| formula | space group | functional | result |
|---|---|---|---|
| Ca2 Ni4 P3 Si1 | P4mm | r2SCAN meta-GGA | plasma frequency 4.18 eV; rms Fermi velocity 4.31 ×10⁵ m/s; resistivity times mean free path 12.7 ×10⁻¹⁶ Ω m²; lowest plasma frequency 3.99 eV; highest plasma frequency 4.53 eV; resistivity times mean free path along best axis 11.0 ×10⁻¹⁶ Ω m² |
| Ag1 Br6 Pu1 | C2/m | r2SCAN+rVV10 | magnetic moment 0.0 μB/atom |
| FrNp3O9 | P2/m | HSE06 hybrid DFT | calculated gap of one spin 3.04 eV |
| Ag2 Al7 Mg3 | R-3m | r2SCAN meta-GGA | field gradient Vzz (Ag) -4.00 ×10²¹ V/m²; field gradient's asymmetry (Ag) 0.00 |
| Zr3AuZn8 | R3m | r2SCAN meta-GGA | nearest neighbours (Zn–Zn) 2.54 Å; nearest neighbours (Zr–Zn) 2.97 Å; nearest neighbours (Au–Zn) 3.01 Å |
| C4H4N4O8 | P-1 | r2SCAN+rVV10 | energy above hull 828 meV/atom; cohesive energy 4.26 eV/atom; density 1.95 g/cm³ |
| Cu2 Mo3 Se4 | P-1 | r2SCAN meta-GGA | reflectance (450 nm) 44 %; reflectance (550 nm) 44 %; reflectance (633 nm) 41 %; reflectance (650 nm) 40 % |
| K4Mo2O6S2·3H2O | C2/c | r2SCAN meta-GGA | electron mass (along b) 3.2 m_e; electron mass (along a) 5.5 m_e |